Calculated properties

monoclinic indium gallium zinc oxide (InGaZnO4) in P2/m, Sb_Ga, Ga and Zn ordered in rows, charge +1, spin 1/2, about Cs symmetry, nucleus: O with 1 Ga at 1.88 Å, 1 Sb at 2.02 Å and 1 Zn at 2.03 Å, 2.02 Å from the atom with the most spin, mean of 2 alike by PBEsol on HSE06 geometries (remark: this charge is never the stable one) → a_iso(¹⁷O) -142 MHz, electron–nuclear dipolar coupling constant T for ¹⁷O (A∥ = A_iso + 2T) -17.6 MHz, ¹⁷O quadrupole coupling constant 5.27 MHz, Voronoi spin population of the atom 0.126 electrons
bare Cu(110) following bromine adsorption, 8.4 × 10¹⁴ cm⁻² Br added, removal of one surface atom as CuBr(g), surface area of 0.72 nm² per cell by RPBE//r²SCAN+rVV10 (remark: not checked against measurements; an upper bound) → ΔE_removal at the most favorable site found, with any ligands drawn from the surface 1.52 eV
γ-TiAl in P4/mmm, (111) top surface, current in that plane and perpendicular to [1-10], single crystal with fully diffuse surfaces by r²SCAN + a Boltzmann size-effect model (remark: not checked against measurements; its bulk resistivity comes from a calculation that missed its lab check) → ρ_film (5 nm, 295 K) 35.2 micro-ohm cm, ρ_film (10 nm, 295 K) 28.6 micro-ohm cm, ρ_film (20 nm, 295 K) 25.1 micro-ohm cm
zinc-blende boron monophosphide in F-43m, C_B, uncharged, spin magnetic moment 1 μB by DFT (r2SCAN) → distance of the carbon atom from its nominal lattice position 0.00 Å
the aqueous cleavage of the Si-O bond of Si(OSiH3)3-OH (a cluster model of SiO2) by HF with H3PO4, 3 further explicit waters, etchant at 1 mol/L, its parts already together, associative path by PBE0-D3(BJ)/SMD//B3LYP-D4 (remark: this method missed its lab check) → Gibbs free energy barrier at 25 °C (largest rise from the reactants or any preceding minimum) 58.7 kJ mol⁻¹, log10 of the reaction rate per bond in 1/s from the Eyring equation at 25 °C with the preassociated etchant complex at 1 M 2.5
diamond cubic elemental silicon in Fd-3m, Sb_Si–N_i pair, charge state +1, total spin 1/2, point group approx. Cs by DD-PBE0 on HSE06 geometries (remark: sensitive to the k-mesh) → summed spin population Σρ(N) 0.02 electrons, summed spin population Σρ(Sb) 0.04 electrons, summed spin population Σρ(Si) 0.94 electrons
pristine tungsten (110) substrate, O atom (bonded to 3 W of the surface) of reacted MoOCl4 (split into Cl2Mo (on W), O (on W) and 2 × Cl (on W)), adsorbed at a surface density of 0.88 × 10¹⁴ per cm² by RPBE ΔSCF on r²SCAN+rVV10 geometries (remark: its lab check passed, but had no case like this; other products may be lower) → O 1s core-level binding energy relative to EF (calibrated against one experimental peak) 530.61 eV
AlH2(N,N′-dimethylacetamidinato) adsorbate on Al/Co-terminated CoAl(110), Me-amd: N,N'-dimethylacetamidinate by RPBE//rev-vdW-DF2 (remark: the same calculation in rev-vdW-DF2 missed its lab check on binding energies) → ΔG_ads (harmonic approximation, 200 °C, 10 Pa) -1.46 eV, ΔG_ads (harmonic approximation, 300 °C, 10 Pa) -1.19 eV, ΔG_ads (harmonic approximation, 400 °C, 10 Pa) -0.93 eV
amorphous SiO2 with 4.1 OH/nm², band of the O-H stretch of OH bonded to Hf and Si (one mode per cell) at the reacting site before the step O-H* + (O)2HfCl2* → (O)3HfCl* + HCl (earlier: HfCl4 binds at O-H and loses Cl as HCl, then the grafted group loses Cl as HCl to another O-H), in-plane cell area of 1.5 nm² by DFT-PBEsol (remark: not checked against measurements; one small patch, and a learned potential made the glass; rough, from few k-points) → infrared band strength per cell, summed over the two in-plane axes 69 km/mol
fluorine at the coincidence-lattice interface between the (111) face of Rh and the (001) face of TiN, solute coverage 1 atom per 1.00 nm², 16:11 coincidence cell, 4.3° rotation, TiN strained 2.4% and -0.8% by RPBE (remark: the same calculation in r2SCAN missed its lab check; an idealized interface, with no sites tried inside the TiN) → change in Griffith work of interfacial separation per solute atom (Rice-Wang, negative if embrittling), solute on the rhodium fracture surface -1.17 eV
gas-phase reaction WF5(NHMe) → WF5 + NHMe by ωB97M(2)//PBE0-D3(BJ) (remark: not checked against measurements) → bond strength as the dissociation enthalpy at T = 298 K 327.6 kJ mol⁻¹
wurtzite AlN with Zn on 12.5% of the cation sites and Ge on 12.5% of the cation sites, stress-free, one quasi-random Al36Zn6Ge6N48 cell, single domain by hybrid DFT (HSE06) (remark: the same calculation in r2SCAN+rVV10 missed its lab check) → piezoelectric coefficient d33 4.4 pm/V, piezoelectric coefficient d31 -1.9 pm/V, piezoelectric coefficient d15 -3.0 pm/V, effective d33,f of a film clamped by its substrate, along c 3.30 pm/V
Hf(MeCp)2Me(OMe) adsorbed on hydroxylated anatase TiO2(001), with 4.7 terminal OH per nm², coverage 0.39 × 10¹⁴ cm⁻², molecular state by rev-vdW-DF2//r²SCAN+rVV10 (remark: not checked against measurements; the real surface's reconstruction is left out) → electronic adsorption energy ΔE_ads, exothermic negative -1.06 eV
displacement of one H2O from [Ni(NO3)2(H2O)4] by NO3⁻ to yield [Ni(NO3)3(H2O)3]⁻ in water, ligand, in any protonation state: nitrate by r²SCAN-D4/SMD//B3LYP-D4 with 12 explicit outer waters (remark: the same calculation in ωB97M-V/SMD missed its lab check; the method's mean absolute error on like measurements is 1.9 log units) → lg K for complex formation at 25 °C -1.0
gas-phase reaction HfMe4 + NH3 → HfMe3(NH2) + CH4 by transition-state theory on ωB97M(2)//PBE0-D3(BJ) (remark: not checked against measurements; the barrier from the reactants' complex may be much higher) → log10 k_eff (s⁻¹) per molecule at 100 Pa co-reactant pressure and 200 °C -1.0, log10 k_eff (s⁻¹) per molecule at 100 Pa co-reactant pressure and 300 °C -0.2, log10 k_eff (s⁻¹) per molecule at 100 Pa co-reactant pressure and 400 °C 0.3
free-standing (-101) slab of monoclinic (P21/c) Hf0.5Zr0.5O2 with 8 cation layers, layered Hf/Zr ordering, 3 adsorbed HCl per face, 35 Å² surface cell by r²SCAN on r²SCAN+rVV10 geometries (remark: not checked against measurements) → surface energy γ (mean of both faces, relative to the crystal and free HCl at 0 K) -0.22 J/m^2, energy with respect to the bulk monoclinic (P21/c) phase and isolated HCl at 0 K -61.3 meV per cation, ΔE per adsorbed HCl with respect to the clean film (negative when adsorption is favored) -1.277 eV